{"compound": "Sr₄Ga₃Ge", "space_group": "Pmm2, #25", "system": "Ca-for-Sr substitution (CaSr) (next to 5 Ga and 2 Ge), substitution level 1/16", "method": "PET-OMAD-S (machine-learned potential)", "substitutional energy [eV]": 0.0}
{"compound": "NaCoF3", "space_group": "Cmcm", "system": "(110) surface, 8.5 Å film", "method": "GGA-PBEsol", "density of states within about 0.2 eV of the Fermi energy [states/eV per atom]": 0.819, "electron spin polarization in an energy window around EF [%]": -100}
{"compound": "TiRhSi", "system": "(100) film, thickness ~12 Å, Nb replacing the outermost Ti atoms", "method": "HSE06 hybrid DFT", "net magnetization [μB per atom]": 0.1}
{"compound": "MoSSe", "system": "P-for-Se substitution (PSe) in a sheet, substitution level 1/12", "method": "HISS", "E_vac − E_CBM [eV]": 5.2}
{"compound": "CdSnPSb", "space_group": "P1, #1", "system": "Si-for-Sn substitution (SiSn), substitution level 1/10", "method": "PBE0", "theoretical widest gap in the density of states around EF [eV]": 1.489, "theoretical energy gap between occupied and unoccupied states [eV]": 1.489}
{"compound": "KScSe2", "space_group": "P-3m1", "method": "LAK", "remark": "doubtful: it includes the strain energy of another functional's geometry", "formation energy from the elements [eV per atom]": -1.8}
{"compound": "MnNi₅", "space_group": "Cmmm, #65", "method": "DFT-LDA", "net magnetization [μB per atom]": 0.9}
{"compound": "PtVMoSe₆", "system": "sheet", "method": "GGA-PBEsol", "electron work function [eV]": 5.4}
{"compound": "In₄Al₃P₆As", "space_group": "P1, #1", "system": "neutral In monovacancy (VIn) (site 1 of 4), 28-atom simulation cell, with respect to the elemental phases", "method": "PET-OMAD-S (machine-learned potential)", "defect formation enthalpy ΔHf [eV]": 4.0}
{"compound": "CaZnIn₄", "space_group": "Cmcm, #63", "method": "MACE-MPA-0 (machine-learned potential)", "V/N [Å³/atom]": 25}
{"compound": "211 MAX phase Ta₂AlC", "system": "Cd-for-Ta substitution (CdTa), substitution level 1/16", "method": "r2SCAN meta-GGA", "lattice parameter along the a axis [angstrom]": 3.082, "c-axis lattice parameter [angstrom]": 14.04, "mean distance between the dopant and its 3 nearest neighbours [angstrom]": 2.507, "ΔV_atom/V_atom [%]": 1.094}
{"compound": "NaAcPb2S4", "space_group": "I4/mmm", "system": "(100) surface, 5.9 Å film", "method": "HSE06 hybrid DFT", "E_vac − E_CBM [eV]": 2.1}
{"compound": "Ti₂CuAl₃", "space_group": "P6₃/mmc, #194", "system": "neutral Ti antisite on the Al site (TiAl), periodic cell with 36 atoms", "method": "r2SCAN meta-GGA", "density of states within about 0.4 eV of the Fermi energy [states/eV per atom]": 0.565, "electron spin polarization in an energy window around EF [%]": -26.34, "net spin magnetic moment per cell [μB]": 9.706, "maximum spin magnetic moment on a single atom [μB]": 0.792}
{"compound": "Hf₄Zr₃C₇", "space_group": "Cm, #8", "system": "N-for-C substitution (NC) (site 4 of 7), substitution level 1/21", "method": "r2SCAN meta-GGA", "lattice parameter along the a axis [angstrom]": 5.714, "unit-cell edge length b [angstrom]": 3.300, "c-axis lattice parameter [angstrom]": 18.95, "mean distance between the dopant and its 6 nearest neighbours [angstrom]": 2.341, "ΔV_atom/V_atom [%]": -0.330}
{"compound": "Zr₃Co₄Ge₂Si₂", "space_group": "Immm, #71", "system": "neutral Zr monovacancy (VZr) (12-fold site), 33-atom simulation cell, with respect to the elemental phases", "method": "DFT-LDA", "remark": "doubtful: it includes the strain energy of another functional's geometry", "defect formation enthalpy ΔHf [eV]": 4.8}
{"compound": "SrAg2Bi2", "space_group": "P4/nmm", "system": "(100) surface, 7.1 Å film", "method": "HSE06 hybrid DFT", "theoretical VBM–CBM gap [eV]": 0.0}